First-principles data

DFT-r2SCAN gives Sc6In5Sn (space group Immm, orthorhombic) a Sc 3d orbital occupancy per atom of 1.9, a DOS-weighted average of E − E_F over occupied Sc 3d states of -1.48 eV, an In 5s orbital occupancy per atom of 1.2, a DOS-weighted average of E − E_F over occupied In 5s states of -5.96 eV, an In 5p orbital occupancy per atom of 2.4 and a DOS-weighted average of E − E_F over occupied In 5p states of -2.65 eV.
r2SCAN+rVV10 predicts that K3AlS3 (space group C2/m) has a K 3p orbital occupancy per atom of 6.0, an occupied K 3p band center relative to the valence band maximum of -12.92 eV, an Al 3p orbital occupancy per atom of 1.7, a S 3p orbital occupancy per atom of 5.1 and an occupied S 3p band center relative to the valence band maximum of -1.18 eV.
DFT-r2SCAN gives TaVSn (space group I4mm, tetragonal) a Sn 5p orbital occupancy per atom of 2.9 and a DOS-weighted average of E − E_F over occupied Sn 5p states of -3.80 eV.
r2SCAN+rVV10 gives LiCu5I6 (space group P3m1, trigonal) a Cu 3d orbital occupancy per atom of 9.9, an occupied Cu 3d band center relative to the valence band maximum of -1.67 eV, an I 5p orbital occupancy per atom of 5.4 and an occupied I 5p band center relative to the valence band maximum of -3.44 eV.
DFT-r2SCAN gives Y2ScGaN (space group P4/mmm, tetragonal) a Ga 4p orbital occupancy per atom of 2.6, a DOS-weighted average of E − E_F over occupied Ga 4p states of -1.87 eV, a N 2p orbital occupancy per atom of 4.2 and a DOS-weighted average of E − E_F over occupied N 2p states of -4.27 eV.
DFT-r2SCAN gives K4BaGe3O9 (space group C2, monoclinic) a K 3p orbital occupancy per atom of 6.0, an occupied K 3p band center relative to the valence band maximum of -11.69 eV, a Ba 5p orbital occupancy per atom of 5.9, an occupied Ba 5p band center relative to the valence band maximum of -9.90 eV, a Ge 4s orbital occupancy per atom of 0.6 and an occupied Ge 4s band center relative to the valence band maximum of -6.57 eV.
DFT-r2SCAN gives BaLaPt2Zn2 (space group P-3m1, trigonal) a Pt 5d orbital occupancy per atom of 9.3, a DOS-weighted average of E − E_F over occupied Pt 5d states of -3.13 eV, a Zn 3d orbital occupancy per atom of 10 and a DOS-weighted average of E − E_F over occupied Zn 3d states of -7.46 eV.
DFT-r2SCAN gives BeSiAsP (space group Cc, monoclinic) a Si 3p orbital occupancy per atom of 2.4, an As 4s orbital occupancy per atom of 1.4, an occupied As 4s band center relative to the valence band maximum of -11.08 eV, an As 4p orbital occupancy per atom of 3.6, an occupied As 4p band center relative to the valence band maximum of -3.10 eV and a P 3p orbital occupancy per atom of 3.7.